Simulation summary

Calculations on the mean line of the regular Hf atoms inside the orthorhombic HfO2 in a stack of orthorhombic HfO2(100) on amorphous SiO2 with PBEsol on HSE06 geometries (remark: one small model of the interface; the frozen core made Hf's shifts 21% too large in test molecules) yield a std. dev. over atoms of the initial-state Hf 4f BE shift of 0.08 eV.
With PBEsol on r2SCAN geometries, we obtain for the mean line of the regular Hf atoms 3 to 5.5 Å from the metal in the monoclinic HfO2(010) in a stack of monoclinic HfO2(010) between W(110) electrodes with 5.6 more O per nm² (remark: one small model of the interface; the frozen core made Hf's shifts 21% too large in test molecules) a std. dev. over atoms of the initial-state Hf 4f BE shift of 0.23 eV.